| Crystal | Case | Theory | Remark | E_ads of both molecules together before reaction (negative if bound) [eV] | ΔE_r from isolated reactants to desorbed products [eV] | ΔE from separated reactants to adsorbed products, prior to desorption [eV] | E_des,total (both gaseous products) [eV] |
|---|---|---|---|---|---|---|---|
| a-SiO₂ surface, OH coverage 4.1 nm⁻² | etch step (*O)3Si(OH) + HF(g) + H2O(g) → (*O)3SiF + H2O(g) + H2O(g) (HF replacing OH, with H2O as the proton's relay), at a site where one Si atom starts bonded to O at 1.60, O at 1.63, O at 1.64, O at 1.64 Å, 1.45 nm² cell | ωB97M-V//r2SCAN+rVV10 with a CCSD(T) cluster correction | not checked against measurements; one patch of a glass that a learned potential made; one site of one small amorphous model; the surface is metastable, as it has a lower form | -1.17 | -0.33 | -1.21 | 0.89 |